HSE06 + spin-orbit coupling predicts that mobile electrons in K2P2S6 [Immm, no. 71] has a 900 K Seebeck coefficient when doped to 1e+18 carriers per cubic centimeter of -686 μV/K, a 900 K Seebeck coefficient when doped to 1e+19 carriers per cubic centimeter of -488 μV/K, a 900 K Seebeck coefficient when doped to 1e+20 carriers per cubic centimeter of -291 μV/K and a 900 K Seebeck coefficient when doped to 1e+21 carriers per cubic centimeter of -104 μV/K.
r²SCAN + spin-orbit coupling gives valence-band holes in CuGa(SO4)2 [C2/m, no. 12] (remark: The holes are so heavy that they may hop rather than move in bands, which the calculation assumes) a 900 K Seebeck coefficient when doped to 1e+18 carriers per cubic centimeter of 825 μV/K, a 900 K Seebeck coefficient when doped to 1e+19 carriers per cubic centimeter of 627 μV/K, a 900 K Seebeck coefficient when doped to 1e+20 carriers per cubic centimeter of 428 μV/K and a 900 K Seebeck coefficient when doped to 1e+21 carriers per cubic centimeter of 224 μV/K.
r²SCAN + spin-orbit coupling predicts that valence-band holes in TmP [Fm-3m, no. 225] (remark: The undoped crystal's own electrons and holes change the coefficient by 10 μV/K or more up to 10²¹ per cm³ at 300 K, up to 10²¹ at 600 K and up to 10²¹ at 900 K, and the second set's often at heavier doping and lower temperature too. Those values, of which some even have their sign reversed, hang on the overlap, and on giving electrons and holes the same relaxation time. r2SCAN can close a real gap. In the DFT code and without spin-orbit coupling, HSE06 gives these bands no gap) has a 900 K Seebeck coefficient when doped to 1e+18 carriers per cubic centimeter of -13 μV/K, a 900 K Seebeck coefficient when doped to 1e+19 carriers per cubic centimeter of -13 μV/K, a 900 K Seebeck coefficient when doped to 1e+20 carriers per cubic centimeter of -10 μV/K and a 900 K Seebeck coefficient when doped to 1e+21 carriers per cubic centimeter of 24 μV/K.
r²SCAN + spin-orbit coupling predicts that valence-band holes in Ba2LuNbO6 [Fm-3m, no. 225] has a 900 K Seebeck coefficient when doped to 1e+18 carriers per cubic centimeter of 855 μV/K, a 900 K Seebeck coefficient when doped to 1e+19 carriers per cubic centimeter of 657 μV/K, a 900 K Seebeck coefficient when doped to 1e+20 carriers per cubic centimeter of 459 μV/K and a 900 K Seebeck coefficient when doped to 1e+21 carriers per cubic centimeter of 264 μV/K.
HSE06 + spin-orbit coupling predicts that electrons in CuMgInTe3 [Cm] has a 900 K Seebeck coefficient when doped to 1e+18 carriers per cubic centimeter of -511 μV/K, a 900 K Seebeck coefficient when doped to 1e+19 carriers per cubic centimeter of -324 μV/K and a 900 K Seebeck coefficient when doped to 1e+20 carriers per cubic centimeter of -176 μV/K.
HSE06 + spin-orbit coupling gives mobile electrons in Ag2PtF6 [R-3, no. 148] a 900 K Seebeck coefficient when doped to 1e+18 carriers per cubic centimeter of -844 μV/K, a 900 K Seebeck coefficient when doped to 1e+19 carriers per cubic centimeter of -646 μV/K, a 900 K Seebeck coefficient when doped to 1e+20 carriers per cubic centimeter of -447 μV/K and a 900 K Seebeck coefficient when doped to 1e+21 carriers per cubic centimeter of -247 μV/K.
HSE06 + spin-orbit coupling gives valence-band holes in cubic double perovskite BaBiO3 a 900 K Seebeck coefficient when doped to 1e+18 carriers per cubic centimeter of -48 μV/K, a 900 K Seebeck coefficient when doped to 1e+19 carriers per cubic centimeter of -15 μV/K, a 900 K Seebeck coefficient when doped to 1e+20 carriers per cubic centimeter of 205 μV/K and a 900 K Seebeck coefficient when doped to 1e+21 carriers per cubic centimeter of 118 μV/K.
r²SCAN + spin-orbit coupling predicts that holes in Pd5GaP [P4/mmm] (remark: The undoped crystal's own electrons and holes change the coefficient by 10 μV/K or more up to 10²⁰ per cm³ at 300 K, up to 10²¹ at 600 K and up to 10²¹ at 900 K, and the second set's often at heavier doping and lower temperature too. Those values, of which some even have their sign reversed, hang on the overlap, and on giving electrons and holes the same relaxation time. r2SCAN can close a real gap) has a 900 K Seebeck coefficient when doped to 1e+18 carriers per cubic centimeter of -5 μV/K, a 900 K Seebeck coefficient when doped to 1e+19 carriers per cubic centimeter of -5 μV/K, a 900 K Seebeck coefficient when doped to 1e+20 carriers per cubic centimeter of -4 μV/K and a 900 K Seebeck coefficient when doped to 1e+21 carriers per cubic centimeter of 6 μV/K.
r²SCAN + spin-orbit coupling predicts that mobile electrons in tetragonal TlSe (remark: The undoped crystal's own electrons and holes change the coefficient by 10 μV/K or more up to 10¹⁸ per cm³ at 300 K, up to 10¹⁹ at 600 K and up to 10²⁰ at 900 K, and the second set's often at heavier doping and lower temperature too. Those values hang on the gap, and on giving electrons and holes the same relaxation time. r2SCAN usually makes a gap too narrow. HSE06 gives these bands a gap of 0.44 eV) has a 900 K Seebeck coefficient when doped to 1e+18 carriers per cubic centimeter of -111 μV/K, a 900 K Seebeck coefficient when doped to 1e+19 carriers per cubic centimeter of -144 μV/K, a 900 K Seebeck coefficient when doped to 1e+20 carriers per cubic centimeter of -194 μV/K and a 900 K Seebeck coefficient when doped to 1e+21 carriers per cubic centimeter of -88 μV/K.
r²SCAN + spin-orbit coupling predicts that valence-band holes in LaTa3O9 [P2_1/m, no. 11] (remark: The holes are so heavy that they may hop rather than move in bands, which the calculation assumes) has a 900 K Seebeck coefficient when doped to 1e+18 carriers per cubic centimeter of 868 μV/K, a 900 K Seebeck coefficient when doped to 1e+19 carriers per cubic centimeter of 669 μV/K, a 900 K Seebeck coefficient when doped to 1e+20 carriers per cubic centimeter of 471 μV/K and a 900 K Seebeck coefficient when doped to 1e+21 carriers per cubic centimeter of 274 μV/K.
HSE06 + spin-orbit coupling predicts that mobile electrons in Ba2GeAs2 [P2_1/c, no. 14] has a 900 K Seebeck coefficient when doped to 1e+18 carriers per cubic centimeter of -490 μV/K, a 900 K Seebeck coefficient when doped to 1e+19 carriers per cubic centimeter of -456 μV/K, a 900 K Seebeck coefficient when doped to 1e+20 carriers per cubic centimeter of -262 μV/K and a 900 K Seebeck coefficient when doped to 1e+21 carriers per cubic centimeter of -76 μV/K.
HSE06 + spin-orbit coupling gives mobile electrons in ordered GeSe0.25S0.75 [P-1, no. 2] a 900 K Seebeck coefficient when doped to 1e+18 carriers per cubic centimeter of -703 μV/K, a 900 K Seebeck coefficient when doped to 1e+19 carriers per cubic centimeter of -505 μV/K, a 900 K Seebeck coefficient when doped to 1e+20 carriers per cubic centimeter of -308 μV/K and a 900 K Seebeck coefficient when doped to 1e+21 carriers per cubic centimeter of -120 μV/K.